Calculated properties

Compound  Space group  Case  Method  Remark  Mean electron effective mass [electron masses]  expt.
LiInW2O8 (lithium indium double tungstate)  P2, monoclinic  -  PBE+U  doubtful  2.39  -
Th2N2BrCl  P21/m, monoclinic  -1.5% biaxial strain in the (001) plane  r2SCAN+rVV10  -  0.63  -
Ti3N2O3  Cmc21, orthorhombic  +2.4% biaxial strain in the (001) plane  PBE  -  1.71  -
BePbSSe  R3m, rhombohedral  -  AM05  doubtful: it relaxed to a cell whose proportions differ from the given one's by over 8%  0.46  -
B4SbP3  P-43m  -  PBE+D3(BJ)  -  0.29  -
MgZnO2  P-6m2, hexagonal  -  PBE  -  0.24  -
AgCuBr2  P3m1, trigonal  +1.5% biaxial strain in the (0001) plane  PBE  -  0.15  -
MgGeN2 (magnesium germanium nitride)  R-3m, rhombohedral  -  vdW-DF-C09  -  0.38  -
GeSi2O6  C222  -0.5% uniaxial strain along [001]  GLLB-SC  -  0.59  -
HfZrO4 (hafnium zirconate)  Pc, monoclinic  +1% biaxial strain in the (010) plane  PBEsol  -  1.91  -
Y6ScInN8  C2/m  +4.5% uniaxial strain along [100], other dimensions held  PBEsol  -  0.27  -
brookite (titanium(IV) oxide)  -  -3% uniaxial strain along [010]  PBE  -  1.31  unstrained TiO2 (anatase, I41/amd): electron mass = 1 m_e (approximate)